Calculated properties

DFT (PBEsol) run on Nb3Ru (space group P4/mmm) finished: density of states N(E) averaged over approximately EF ± 0.4 eV = 0.723 states/eV per atom, Γ-point frequency of the computational cell's topmost phonon branch = 254.2 1/cm
revTPSS run on W3Fe (space group R-3m) finished: density of states N(E) averaged over approximately EF ± 0.4 eV = 0.634 states/eV per atom, maximum local spin moment = 2.067 μB
r2SCAN+rVV10 run on CrFePt2Pd2Cu2 (space group C222) (remark: not the ground state) finished: density of states N(E) averaged over approximately EF ± 0.4 eV = 0.581 states/eV per atom, spin polarization near EF = 19.34 %, maximum local spin moment = 3.487 μB
HSE06 hybrid DFT run on MoSSe (space group Pnma), with the lattice vectors of ZrSSe finished: density of states N(E) averaged over approximately EF ± 0.4 eV = 0.483 states/eV per atom